r²SCAN+rVV10 predicts that thallium cadmium protactinium bromide (TlCdPaBr₆) [P3̄1c] has a first-neighbor distance r(Pa–Br) of 2.82 Å, a first-neighbor distance r(Cd–Br) of 3.00 Å and a first-neighbor distance r(Tl–Br) of 3.26 Å. r²SCAN gives scandium iridium antimonide (ScIrSb) [F4̄3m] a plasma frequency of 4.49 eV, a square root of the mean-square Fermi velocity of 4.45 ×10⁵ m/s and a resistivity–mean free path product (ρλ) of 11.4 ×10⁻¹⁶ Ω m². r²SCAN gives intermetallic Li₄AgAl [Immm] a Bader volume averaged over Li sites of 3.9 Å³, a Bader volume averaged over Ag sites of 41.5 Å³ and a Bader volume averaged over Al sites of 38.8 Å³. r²SCAN+rVV10 shifted to the HSE06 gap predicts that yttrium diselenide [Immm] has a long-wavelength index of refraction of 2.72, a high-frequency dielectric constant of 7.40, a refractive index n (λ = 589 nm) of 2.93, an optical birefringence (λ → ∞) of 0.248, a Δn(589 nm) of 0.285 and an absorption threshold for vertical transitions at α = 1 μm⁻¹ of 1.67 eV. r²SCAN+rVV10 gives thallium(I) trithiocarbonate [C2/c] a pressure derivative of the band gap of -237 meV/GPa, a calculated dE_g/d ln V of 4.38 eV, a calculated dE_g^dir/d ln V of 2.02 eV and a bulk modulus of 18.5 GPa. HSE gives gadolinium titanate [C2/m] a calculated bandgap of 5.63 eV. In the lab, Gd2Ti2O7 (cubic pyrochlore, Fd-3m) shows a band gap of 3.5 eV. r²SCAN predicts that intermetallic Ba₂InGa₃Al₄ [P4̄m2] has a formation energy per atom of -0.40 eV per atom. r²SCAN predicts that protactinium iron silicide (PaFeSi₂) [Pnma] has a V_zz(Fe) of -4.11 ×10²¹ V/m² and an asymmetry parameter of the electric field gradient at Fe of 0.64. r²SCAN+rVV10 predicts that K₂PbGeBr₆ [R3] has a Ge 4s-band center vs. VBM (occupied states) of -6.69 eV, an occupation n_4p per Ge atom of 1.6, an occupation n_4p per Br atom of 5.5 and a Br 4p-band center vs. VBM (occupied states) of -2.56 eV. r²SCAN gives intermetallic Ti₂Ta₂Nb₃ [C2/m] a B_0 of 157 GPa. r²SCAN+rVV10 gives thallium copper uranium telluride (TlCuUTe₃) [Cmcm] a first-neighbor distance r(Cu–Te) of 2.61 Å, a first-neighbor distance r(U–Te) of 3.03 Å and a first-neighbor distance r(Tl–Te) of 3.44 Å. r²SCAN gives intermetallic LaY₆Al₂ [C2/m] a plasma frequency of 1.57 eV, a square root of the mean-square Fermi velocity of 2.41 ×10⁵ m/s, a resistivity–mean free path product (ρλ) of 51.4 ×10⁻¹⁶ Ω m², a lowest free-carrier plasma energy of 0.95 eV, a maximum plasma frequency of 2.22 eV and a ρλ along the most favorable axis of 28.2 ×10⁻¹⁶ Ω m².